crystal  space group  case  method  remark  result
N DB with two Ga back bonds and one Al back bond near the Si₃N₄/Al₀.₂₅Ga₀.₇₅N interfaces on the polar faces  -  0.8 Å into the Al0.25Ga0.75N from interface 2, the N face, (000-1), of Al0.25Ga0.75N against Si3N4, total charge 0, reaction: N• + H2 → N-H + H  RPBE  one path at one site in one model; the released atom ends up bonded, not free; not checked against measurements  energy difference between final and initial states, E_f − Ei -0.61 eV
Pb2BiAuTe2S3  Pmmn  r2SCAN structure, axes a < c < b  r²SCAN with spin–orbit coupling  without dispersion, so weakly bound layers or chains may lie too far apart  ballistic conductance per unit area across the (111) plane 0.103 ×10¹⁵ S/m²
amorphous phase of In-Ga-Zn-O with 2:1:3 cation stoichiometry  -  O atom (bonded to 1 In and 3 Zn; 3.64 Å from the defect) at interstitial H (charge -1; as H on metal; nearest metals Zn at 1.6 Å, Zn at 1.9 Å, Zn at 2.8 Å, Zn at 3.0 Å and In at 3.1 Å)  r²SCAN  such values missed their lab check; a learned potential made the glass; the structure isn't a minimum in HSE06; usually not the lowest form at this charge  ¹⁷O quadrupolar coupling constant C_Q 2.33 MHz; EFG asymmetry parameter η 0.59
fcc Al  -  Fᵢ migration, path: the lowest for long-range travel  RPBE  the same calculation in PBEsol missed its lab check  pressure derivative of the migration barrier, dE_m/dP 4.1 Å^3; biaxial strain sensitivity of the activation energy for migration, (111) plane, tension positive, signed minimum over orientations -29 meV/%; strain derivative of the migration barrier for biaxial strain in the (111) plane (tensile positive), maximum over orientations -13 meV/%; min. dE_m/dε over orientations (uniaxial stress ∥ [100], tensile ε > 0) -12 meV/%; highest change in migration barrier per unit tensile strain over all orientations, uniaxial stress along [100] -3 meV/%